Simulation summary

Within r2SCAN+SOC, the (110) surface of MoPt2 (space group Immm) (6.8 Å film) is found to have a DOS near EF (about ±0.2 eV) of 0.810 states/eV per atom.

Within PET-OMat-S (machine-learned potential), Ba3Mg4Zn2Sb6 (space group P31m) is found to have a volume per atom of 32 Å3/atom.

Within r²SCAN, CuZn2P2O8 (space group P-1) is found to have a calculated band gap of 1.6 eV.

Mg5ZnSc3As6 (space group R3) was studied in r²SCAN, where its density ρ equals 4.130 g cm⁻³, its mean nearest-neighbor separation equals 2.593 angstrom, its lattice parameter along the a axis equals 7.110 angstrom, its c-axis length equals 21.25 angstrom, its mean bond length at the Mg site for 4-fold coordination equals 2.663 angstrom and its mean bond length at the Zn site for 4-fold coordination equals 2.581 angstrom.

The neutral point defect V_Se (5-fold site) in Sc6ZrSe8 (space group I4/mmm) (30-atom cell) was studied in r²SCAN, where its average outward breathing displacement of the defect's nearest neighbours equals -0.131 angstrom and its largest displacement of a host atom equals 0.450 angstrom.

A (100)-oriented surface of ZrTaSi (space group P4/nmm) (3.8 Å film) was studied in HSE (remark: doubtful: it includes the strain energy of another functional's geometry), where its surface energy γ equals 2.5 J/m².

Within r2SCAN+D3(BJ)-ATM, the neutral point defect V_F (site 3 of 3) in a sheet of MgSb2F8 (33-atom cell) is found to have a M_tot per cell of 1 μ_B and a maximum atom-resolved spin moment of 0.112 μ_B.

Within DD-r2SCANH, the neutral point defect V_O (1-fold site) in nickel perrhenate (space group P-3m1) (33-atom cell) is found to have a calculated largest energy gap near the Fermi level of 4.399 eV, a calculated gap between the highest occupied and lowest unoccupied levels of 4.399 eV, a M_tot per cell of 6 μ_B and a maximum atom-resolved spin moment of 1.789 μ_B.

Within GGA-PBEsol, a (100)-oriented surface of Cu2InAlS2Se2 (space group C2) (8.3 Å film) is found to have a calculated band gap of 0.9 eV.

Ca2Ti2SO5 (space group Fmm2) was studied in GGA-PBEsol, where its mh* (harmonic average over directions) equals 2.854 m0.

The neutral point defect Y_Pd in YPdGa2 (space group Cmcm) (32-atom cell, from the pure elements) was studied in SevenNet-0 (machine-learned potential), where its defect formation enthalpy ΔHf equals 2.1 eV.

HfPt5Pb2 (space group I4/mmm) was studied in PET-OMat-S (machine-learned potential), where its isotropic shear modulus μ (Hill approximation) equals 34.51 GPa, its modulus of elasticity (Hill average) equals 96.03 GPa, its ω_max(Γ) of the simulation cell equals 184.9 cm^-1, its Poisson's ratio (Voigt–Reuss–Hill average) equals 0.391, its vL (polycrystal) equals 3.328 km s⁻¹ and its polycrystalline transverse sound velocity equals 1.406 km s⁻¹.